Cu in place of Ni at the NiAl(110) / TaN(0001) (WC-type, Ta-terminated) coincidence interface, one solute atom per 1.51 nm², matched at 13:20 surface cells, rotated by 16.1°, TaN strained by 1.5% and -0.6% | r2SCAN (remark: this method missed its lab check; an idealized interface, with no sites tried inside the TaN; the host has moments that may be an artifact; the conductor would break within itself first) | Δ(2γ_int) per solute atom in the Rice-Wang model, solute on the TaN fracture surface (negative = embrittling) 0.41 eV | shift in the work of separation per unit interface area due to segregation, for cleavage leaving the solute on TaN 0.04 J/m^2
P substitution for Ni at the (111) TB in MnP-type NiSi, one solute atom per 1.14 nm² | r2SCAN (remark: not checked against measurements; the cut leaves faces that lie above the crystal's plain ones) | Rice-Wang change in cleavage work per impurity atom (negative when embrittling), impurity left in place on cleavage -2.35 eV | areal change in separation energy caused by the solute, with no solute rearrangement to other sites on the fracture surface -0.33 J/m^2 | surface segregation energy from a substitutional site in bulk NiSi, solute left at its as-cleaved site (negative if bound) -3.82 eV